First-principles data

the Zn-Ga-Al compound ZnGaAl (space group #38) was studied in r2SCAN, where its principal component of the electric field gradient at the zinc site equals -1.67 ×10²¹ V/m², its η of the EFG at Zn equals 0.30, its Zn quadrupolar coupling magnitude equals 4.93 MHz, its highest pure quadrupole resonance frequency of zinc equals 1.45 MHz, its principal component of the electric field gradient at the gallium site equals -3.65 ×10²¹ V/m² and its η of the EFG at Ga equals 0.31. Within r²SCAN+U, Ti$_{2}$V(PO$_{4}$)$_{3}$ (space group #167) is found to have a principal component of the electric field gradient at the titanium site of -4.49 ×10²¹ V/m², a η of the EFG at Ti of 0.00, a Ti quadrupolar coupling magnitude of 26.8 MHz, a highest pure quadrupole resonance frequency of titanium of 5.75 MHz, a principal component of the electric field gradient at the vanadium site of -0.91 ×10²¹ V/m² and a η of the EFG at V of 0.00. the V-Mo-Cr compound V$_{3}$Mo$_{2}$Cr (space group #65) was studied in r2SCAN, where its principal component of the electric field gradient at the chromium site equals -0.65 ×10²¹ V/m², its η of the EFG at Cr equals 0.05, its Cr quadrupolar coupling magnitude equals 2.37 MHz and its highest pure quadrupole resonance frequency of chromium equals 1.19 MHz. Within r2SCAN, Mg5Ag6Sn (space group Cmmm) is found to have a principal component of the electric field gradient at the tin site of 1.85 ×10²¹ V/m² and a η of the EFG at Sn of 0.69. the calcium tin telluride CaSn$_{3}$Te$_{4}$ (space group #139) was studied in r²SCAN+rVV10, where its principal component of the electric field gradient at the calcium site equals 0.188 ×10²¹ V/m², its η of the EFG at Ca equals 0.01, its Ca quadrupolar coupling magnitude equals 0.186 MHz and its highest pure quadrupole resonance frequency of calcium equals 0.040 MHz. Within r2SCAN, La5YMg6 (space group Cmmm) is found to have a principal component of the electric field gradient at the yttrium site of 0.27 ×10²¹ V/m² and a η of the EFG at Y of 0.97. Within r2SCAN, Nb4GaC2N (space group P-6m2) is found to have a principal component of the electric field gradient at the nitrogen site of -0.20 ×10²¹ V/m², a η of the EFG at N of 0.00, a N quadrupolar coupling magnitude of 0.100 MHz and a highest pure quadrupole resonance frequency of nitrogen of 0.075 MHz. rosiaite-type lead metaantimonate was studied in r2SCAN, where its principal component of the electric field gradient at the lead site equals -8.57 ×10²¹ V/m², its η of the EFG at Pb equals 0.00, its principal component of the electric field gradient at the antimony site equals 4.41 ×10²¹ V/m², its η of the EFG at Sb equals 0.00, its Sb quadrupolar coupling magnitude equals 58.0 MHz and its highest pure quadrupole resonance frequency of antimony equals 17.4 MHz. Within r²SCAN+rVV10, C$_{18}$H$_{18}$N$_{2}$ (space group #2) is found to have a principal component of the electric field gradient at the nitrogen site of -10.4 ×10²¹ V/m², a η of the EFG at N of 0.48, a N quadrupolar coupling magnitude of 5.15 MHz and a highest pure quadrupole resonance frequency of nitrogen of 4.48 MHz. Within r2SCAN, the Hf-Nb compound HfNb (space group #129) is found to have a principal component of the electric field gradient at the hafnium site of -1.03 ×10²¹ V/m², a η of the EFG at Hf of 0.00, a Hf quadrupolar coupling magnitude of 84.3 MHz, a highest pure quadrupole resonance frequency of hafnium of 18.1 MHz, a principal component of the electric field gradient at the niobium site of 4.10 ×10²¹ V/m² and a η of the EFG at Nb of 0.00. the potassium sodium cadmium chloride K$_{3}$Na$_{3}$CdCl$_{8}$ (space group #166) was studied in r²SCAN+rVV10, where its principal component of the electric field gradient at the potassium site equals -1.65 ×10²¹ V/m², its η of the EFG at K equals 0.01, its K quadrupolar coupling magnitude equals 2.41 MHz, its highest pure quadrupole resonance frequency of potassium equals 1.20 MHz, its principal component of the electric field gradient at the sodium site equals 0.27 ×10²¹ V/m² and its η of the EFG at Na equals 0.22. Within r2SCAN, the Y-Cu-Ga compound Y$_{2}$CuGa (space group #123) is found to have a principal component of the electric field gradient at the gallium site of -4.94 ×10²¹ V/m², a η of the EFG at Ga of 0.00, a Ga quadrupolar coupling magnitude of 20.4 MHz and a highest pure quadrupole resonance frequency of gallium of 10.2 MHz.